Calculated properties

crystal, system, method, remark, result
"amorphous mixed oxide of indium, gallium and zinc in the atomic proportions 1:2:1", "O atom (bonded to 1 In and 2 Ga; 3.30 Å from the defect) at an O vacancy holding one H (charge -1; as H on metal; the missing O was bonded to 1 In, 1 Ga and 1 Zn; nearest metals Ga at 1.8 Å, Zn at 2.1 Å, In at 2.6 Å, Zn at 3.0 Å and Ga at 3.2 Å)", LAK on r²SCAN geometries, "such values missed their lab check; a learned potential made the glass; it may ionize in a larger cell; metals trap two of the electrons, and in HSE06 such forms are almost never as stable as charge +1", quadrupole coupling C_Q of ¹⁷O 5.18 MHz
non-crystalline In2O3, "O atom (bonded to 3 In; 3.15 Å from the defect) at interstitial H (charge -1; as a hydroxyl; nearest metals In at 2.6 Å, In at 2.7 Å, In at 2.8 Å, In at 2.8 Å and In at 2.9 Å)", LAK on r²SCAN geometries, "such values missed their lab check; a learned potential made the glass; metals trap two of the electrons, and in HSE06 such forms are almost never as stable as charge +1; includes a lasting rearrangement of the glass; the sign means little, as η is near 1", quadrupole coupling C_Q of ¹⁷O -3.56 MHz
amorphous In-Ga oxide (In:Ga = 2:1), "O atom (bonded to 3 In; 3.80 Å from the defect) at two interstitial H from a split H2 (charge 0; as one H on metal and a hydroxyl; the metals nearest to either H are In at 1.7 Å, Ga at 2.5 Å, In at 2.7 Å, In at 2.8 Å and In at 3.0 Å)", LAK on r²SCAN geometries, such values missed their lab check; a learned potential made the glass, quadrupole coupling C_Q of ¹⁷O 2.56 MHz
amorphous In-Ga-Zn oxide (In:Ga:Zn = 2:1:3), "O atom (bonded to 4 Zn; 3.16 Å from the defect) at an O vacancy (charge 0; the missing O was bonded to 1 In and 3 Zn; nearest metals In at 1.4 Å, Zn at 1.9 Å, Zn at 2.0 Å, Zn at 2.2 Å and Zn at 3.2 Å)", r2SCAN, such values missed their lab check; a learned potential made the glass, quadrupole coupling C_Q of ¹⁷O 2.28 MHz; field-gradient asymmetry η 0.70
"amorphous mixed oxide of indium, gallium and zinc in the atomic proportions 1:3:2", "O atom (bonded to 2 Ga and 1 Zn; 2.94 Å from the defect) at an O vacancy with one H 3.9 Å away (charge -1; as H on metal; the missing O was bonded to 2 Ga and 1 Zn; the metals nearest to the vacant site are Zn at 1.2 Å, Ga at 1.8 Å, Ga at 2.2 Å, Zn at 3.1 Å and Zn at 3.6 Å)", r2SCAN, "such values missed their lab check; a learned potential made the glass; metals trap two of the electrons, and in HSE06 such forms are almost never as stable as charge +1; includes a lasting rearrangement of the glass", quadrupole coupling C_Q of ¹⁷O 4.33 MHz; field-gradient asymmetry η 0.86
a-InZnO (In:Zn = 2:1), "O atom (bonded to 2 In and 1 Zn at 1.88 to 2.13 Å), quenched sample no. 6, free of defects", r²SCAN with semicore states, such values missed their lab check; a learned potential made the glass, quadrupole coupling C_Q of ¹⁷O 5.71 MHz
"amorphous mixed oxide of indium, gallium and zinc in the atomic proportions 3:2:1", "O atom (bonded to 4 In at 2.14 to 2.27 Å), quenched sample no. 5, free of defects", r²SCAN with semicore states, such values missed their lab check; a learned potential made the glass, quadrupole coupling C_Q of ¹⁷O -1.38 MHz
low-density amorphous structure of InGaZnO4 at 5.24 grams per cubic centimetre, "O atom (bonded to 1 In and 2 Ga; 2.22 Å from the defect) at interstitial H (charge +1; as a hydroxyl; nearest metals Ga at 2.4 Å, Ga at 2.6 Å, In at 2.8 Å, In at 3.1 Å and Zn at 3.3 Å)", LAK on r²SCAN geometries, such values missed their lab check; a learned potential made the glass; includes a lasting rearrangement of the glass, quadrupole coupling C_Q of ¹⁷O 3.96 MHz
"amorphous mixed oxide of indium, gallium and zinc in the atomic proportions 3:1:2", "O atom (bonded to 3 In and 1 Zn; 2.71 Å from the defect) at an O vacancy with one H 2.1 Å away (charge -1; as H on metal; the missing O was bonded to 3 In; the metals nearest to the vacant site are In at 1.8 Å, In at 2.1 Å, In at 2.5 Å, In at 3.7 Å and In at 3.7 Å)", LAK on r²SCAN geometries, "such values missed their lab check; a learned potential made the glass; the structure isn't a minimum in HSE06; it may ionize in a larger cell; metals trap two of the electrons, and in HSE06 such forms are almost never as stable as charge +1", quadrupole coupling C_Q of ¹⁷O 1.31 MHz
a-GaZnO (Ga:Zn = 1:1), "O atom (bonded to 3 Ga and 1 Zn; 3.53 Å from the defect) at an O vacancy (charge +2; the missing O was bonded to 1 Ga and 3 Zn; nearest metals Ga at 2.1 Å, Zn at 2.2 Å, Zn at 2.3 Å, Zn at 2.4 Å and Zn at 3.7 Å)", r2SCAN, "such values missed their lab check; a learned potential made the glass; the sign means little, as η is near 1", quadrupole coupling C_Q of ¹⁷O 2.41 MHz; field-gradient asymmetry η 0.95
"amorphous mixed oxide of indium, gallium and zinc in the atomic proportions 2:1:2", "O atom (bonded to 3 In and 1 Zn; 2.77 Å from the defect) at interstitial H (charge -1; as H on metal; nearest metals Zn at 1.7 Å, Ga at 2.0 Å, Zn at 2.0 Å, Ga at 3.1 Å and Zn at 3.2 Å)", LAK on r²SCAN geometries, such values missed their lab check; a learned potential made the glass; usually not the lowest form at this charge, quadrupole coupling C_Q of ¹⁷O -2.34 MHz
"amorphous mixed oxide of indium, gallium and zinc in the atomic proportions 1:1:2", "O atom (bonded to 2 In and 2 Zn; 3.21 Å from the defect) at interstitial H (charge +1; as a hydroxyl; nearest metals Ga at 2.5 Å, Zn at 2.6 Å, Ga at 2.7 Å, In at 2.7 Å and In at 2.8 Å)", LAK on r²SCAN geometries, such values missed their lab check; a learned potential made the glass; includes a lasting rearrangement of the glass, quadrupole coupling C_Q of ¹⁷O 0.96 MHz
a-InZnO (In:Zn = 1:1), "O atom (bonded to 2 In and 2 Zn; 3.89 Å from the defect) at interstitial H (charge -1; as a hydroxyl; nearest metals Zn at 2.5 Å, Zn at 2.6 Å, Zn at 2.7 Å, In at 2.9 Å and Zn at 3.2 Å)", HSE06 on r²SCAN geometries, "such values missed their lab check; a learned potential made the glass; it may ionize in a larger cell; metals trap two of the electrons, and in HSE06 such forms are almost never as stable as charge +1", quadrupole coupling C_Q of ¹⁷O -1.45 MHz
a-InGaO (In:Ga = 1:2), "O atom (bonded to 1 In and 2 Ga; 2.91 Å from the defect) (the higher in coupling of 2 such) at an O vacancy (charge 0; the missing O was bonded to 1 In and 2 Ga; nearest metals Ga at 1.5 Å, In at 1.5 Å, Ga at 2.5 Å, Ga at 3.3 Å and In at 3.4 Å)", r2SCAN, such values missed their lab check; a learned potential made the glass, quadrupole coupling C_Q of ¹⁷O 5.49 MHz; field-gradient asymmetry η 0.76
a-InZnO (In:Zn = 1:2), "O atom (of a hydroxyl; neighbours Zn at 2.01 Å (which has 4 O), Zn at 2.11 Å (4 O), In at 2.21 Å (6 O); H at 0.975 Å; 0.98 Å from the defect) at interstitial H (charge -1; as a hydroxyl; nearest metals In at 2.4 Å, Zn at 2.5 Å, Zn at 2.5 Å, In at 2.6 Å and Zn at 3.4 Å)", LAK on r²SCAN geometries, "such values missed their lab check; a learned potential made the glass; it may ionize in a larger cell; metals trap two of the electrons, and in HSE06 such forms are almost never as stable as charge +1", quadrupole coupling C_Q of ¹⁷O -6.04 MHz; field-gradient asymmetry η 0.19
amorphous Ga-Zn oxide (Ga:Zn = 1:5), "O atom (bonded to 1 Ga and 3 Zn at 1.85 to 2.09 Å), defect-free, quenched sample 5", LAK on r²SCAN geometries, "such values missed their lab check; a learned potential made the glass; the sign means little, as η is near 1", quadrupole coupling C_Q of ¹⁷O 2.66 MHz
a-GaZnO (Ga:Zn = 2:1), "O atom (bonded to 3 Ga; 1.64 Å from the defect) at interstitial H (charge -1; as a hydroxyl; nearest metals Zn at 2.3 Å, Ga at 2.4 Å, Ga at 2.5 Å, Ga at 2.7 Å and Ga at 2.8 Å)", HSE06 on r²SCAN geometries, such values missed their lab check; a learned potential made the glass; metals trap two of the electrons; includes a lasting rearrangement of the glass, quadrupole coupling C_Q of ¹⁷O 4.77 MHz
"amorphous mixed oxide of indium, gallium and zinc in the atomic proportions 10:1:1", "O atom (bonded to 3 In and 1 Ga; 3.11 Å from the defect) at interstitial H (charge -1; as a hydroxyl; nearest metals In at 2.5 Å, In at 2.6 Å, In at 2.7 Å, In at 2.7 Å and In at 3.0 Å)", HSE06 on r²SCAN geometries, "such values missed their lab check; a learned potential made the glass; it may ionize in a larger cell; metals trap two of the electrons, and in HSE06 such forms are almost never as stable as charge +1; includes a lasting rearrangement of the glass", quadrupole coupling C_Q of ¹⁷O -2.44 MHz
amorphous In-Ga-Zn oxide (In:Ga:Zn = 5:1:6), "O atom (bonded to 1 In, 1 Ga and 1 Zn; 2.75 Å from the defect) at interstitial H (charge -1; as a hydroxyl; nearest metals Zn at 2.5 Å, Zn at 2.6 Å, Ga at 2.7 Å, In at 2.7 Å and In at 2.8 Å)", r2SCAN, "such values missed their lab check; a learned potential made the glass; it may ionize in a larger cell; metals trap two of the electrons, and in HSE06 such forms are almost never as stable as charge +1; includes a lasting rearrangement of the glass", quadrupole coupling C_Q of ¹⁷O 3.50 MHz; field-gradient asymmetry η 0.33
"amorphous mixed oxide of indium, gallium and zinc in the atomic proportions 5:1:3", "O atom (bonded to 2 In and 1 Ga; 3.40 Å from the defect) at an O vacancy (charge 0; the missing O was bonded to 4 In; nearest metals In at 1.8 Å, In at 1.9 Å, In at 1.9 Å, In at 3.6 Å and In at 3.7 Å)", LAK on r²SCAN geometries, such values missed their lab check; a learned potential made the glass, quadrupole coupling C_Q of ¹⁷O 4.26 MHz
"amorphous mixed oxide of indium, gallium and zinc in the atomic proportions 1:1:4", "O atom (bonded to 4 Zn; 3.29 Å from the defect) at interstitial H (charge -1; as a hydroxyl; nearest metals Zn at 2.5 Å, Zn at 2.5 Å, Zn at 2.5 Å, Zn at 2.8 Å and Ga at 3.2 Å)", LAK on r²SCAN geometries, "such values missed their lab check; a learned potential made the glass; it may ionize in a larger cell; metals trap two of the electrons, and in HSE06 such forms are almost never as stable as charge +1", quadrupole coupling C_Q of ¹⁷O -1.39 MHz
non-crystalline Ga2O3, "O atom (bonded to 3 Ga; to 4 Ga without the defect; 2.36 Å from the defect) at an O vacancy (charge 0; the missing O was bonded to 3 Ga; nearest metals Ga at 1.6 Å, Ga at 1.7 Å, Ga at 1.8 Å, Ga at 3.2 Å and Ga at 3.4 Å)", LAK on r²SCAN geometries, such values missed their lab check; a learned potential made the glass, quadrupole coupling C_Q of ¹⁷O 2.82 MHz
amorphous In-Ga-Zn oxide (In:Ga:Zn = 3:1:1), "O atom (bonded to 2 In and 1 Ga; 2.94 Å from the defect) at an O vacancy holding one H (charge +1; as H on metal; the missing O was bonded to 3 In and 1 Zn; nearest metals In at 2.1 Å, In at 2.2 Å, Zn at 2.6 Å, In at 2.7 Å and Zn at 2.9 Å)", LAK on r²SCAN geometries, "such values missed their lab check; a learned potential made the glass; the sign means little, as η is near 1", quadrupole coupling C_Q of ¹⁷O -3.44 MHz
"amorphous mixed oxide of indium, gallium and zinc in the atomic proportions 1:4:1", "O atom (bonded to 3 Ga and 1 Zn; 2.48 Å from the defect) at an O vacancy holding one H (charge +1; as H on metal; the missing O was bonded to 1 In, 1 Ga and 1 Zn; nearest metals Ga at 1.9 Å, In at 2.2 Å, Zn at 2.2 Å, Ga at 3.4 Å and Ga at 3.6 Å)", HSE06 on r²SCAN geometries, such values missed their lab check; a learned potential made the glass, quadrupole coupling C_Q of ¹⁷O -2.14 MHz